Calculated properties

* AuGaS2 [#156]: r²SCAN (remark: doubtful: it includes the strain energy of another functional's geometry) formation energy -0.3 eV/atom
* BiSb3Te6, nanosheet: GGA-PBEsol (remark: doubtful: it includes the strain energy of another functional's geometry) formation energy -0.1 eV/atom
* FeCoNi2 [#25]: optB86b-vdW (remark: doubtful: it includes the strain energy of another functional's geometry) formation energy 0.0 eV/atom
* NbCu [#166]: LDA formation energy 0.3 eV/atom
* CsPbClI2 [Pmmm]: PET-OMAD-S (machine-learned potential) formation energy -1.2 eV/atom
* ordered In0.5Ga0.5N [#156], P3m1 order with 12% unlike pairs: PBEsol+D3(BJ) (remark: doubtful: it includes the strain energy of another functional's geometry) formation energy -0.5 eV/atom
* HfWN [Cm]: r²SCAN formation energy -0.9 eV/atom
* GaP [#187]: PET-MAD-S 1.6 (machine-learned potential) formation energy 0.1 eV/atom; vs measured: GaP (cubic, F-43m): formation enthalpy -102 kJ/mol
* Hf2Ti2VN5 [#160]: LDA formation energy -2.2 eV/atom
* La5N4P [#12]: GGA-PBEsol formation energy -1.4 eV/atom
* Zr2Si4C5Ge [#156]: GGA-PBEsol (remark: doubtful: it includes the strain energy of another functional's geometry) formation energy -0.1 eV/atom
* BiRuO3 [R3m]: GGA-PBEsol (remark: doubtful: it includes the strain energy of another functional's geometry) formation energy -0.9 eV/atom